{"formula": "TiHfSe2Te2", "case": "2D sheet", "xc": "PBEsol", "work function [eV]": 5.0}
{"formula": "MoTaS4", "case": "2D sheet", "xc": "PBEsol", "work function [eV]": 6.0}
{"formula": "niobium diselenide (NbSe2)", "case": "2D sheet, uniaxial Δa/a0 = +2%, with a the shortest lattice vector", "xc": "PBE", "work function [eV]": 5.6}
{"formula": "MoWTe4", "case": "2D sheet, uniaxial Δa/a0 = -2%, with a the shortest lattice vector", "xc": "PBEsol", "work function [eV]": 4.4}
{"formula": "SbNbSe4", "case": "2D sheet", "xc": "PBE+rVV10L", "work function [eV]": 5.3}
{"formula": "NbSSe", "case": "2D sheet, biaxial in-plane strain ε = +1.5%", "xc": "r2SCAN", "remark": "doubtful", "work function [eV]": 5.8}
{"formula": "CdNiTiTe4", "case": "sheet", "xc": "PBE", "remark": "doubtful", "work function [eV]": 4.6}
{"formula": "NbHfSe2Te2", "case": "2D sheet", "xc": "PBE", "remark": "doubtful", "work function [eV]": 4.8}
{"formula": "HfSeTe", "case": "2D sheet, lattice fixed to that of WSeTe", "xc": "PBEsol", "remark": "doubtful", "work function [eV]": 4.3}
{"formula": "SnTe2", "case": "sheet", "xc": "r2SCAN", "remark": "doubtful", "work function [eV]": 5.4}
{"formula": "SnZrSe4", "case": "2D sheet, biaxial in-plane strain ε = -0.75%", "xc": "PBE", "work function [eV]": 5.8}
{"formula": "LaTbTe6", "case": "2D sheet, biaxial in-plane strain ε = +0.8%", "xc": "r2SCAN", "remark": "doubtful", "work function [eV]": 5.1}
{"formula": "ReWO6", "case": "2D sheet, biaxial in-plane strain ε = +0.5%", "xc": "PBEsol", "remark": "doubtful", "work function [eV]": 6.7}
{"formula": "zirconium ditelluride (ZrTe2)", "case": "2D sheet, lattice fixed to that of TiTe2", "xc": "WC", "work function [eV]": 4.6}
{"formula": "Hf4S3Te3Se2", "case": "2D sheet, biaxial in-plane strain ε = +2%", "xc": "PBEsol", "work function [eV]": 5.0}
{"formula": "tantalum ditelluride (TaTe2)", "case": "2D sheet", "xc": "LDA", "work function [eV]": 5.2}
{"formula": "TaSnTiS6", "case": "2D sheet, biaxial in-plane strain ε = +2.4%", "xc": "PBEsol", "remark": "doubtful", "work function [eV]": 5.8}
{"formula": "MoTaTe4", "case": "2D sheet", "xc": "r2SCAN+rVV10", "work function [eV]": 5.1}
{"formula": "tungsten ditelluride (WTe2)", "case": "2D sheet", "xc": "MS2", "work function [eV]": 4.6}
{"formula": "WNCl", "case": "sheet", "xc": "MS2", "remark": "doubtful", "work function [eV]": 5.2}
{"formula": "WSSe", "case": "sheet, on the lattice of PtSSe", "xc": "HSE03", "remark": "doubtful: this k-mesh is coarse for a metal", "work function [eV]": 5.1}
{"formula": "MoReSe4", "case": "sheet, on the lattice of MoReS4", "xc": "PBE", "work function [eV]": 4.2}
{"formula": "Ta2PdS6", "case": "sheet, +1% biaxial strain in its plane", "xc": "PBE", "work function [eV]": 5.7}
{"formula": "Ni2PClBr2", "case": "2D sheet, ΔL/L0 = +3% along the in-plane direction orthogonal to a shortest lattice vector, other dimensions clamped", "xc": "PBEsol", "remark": "doubtful", "work function [eV]": 5.6}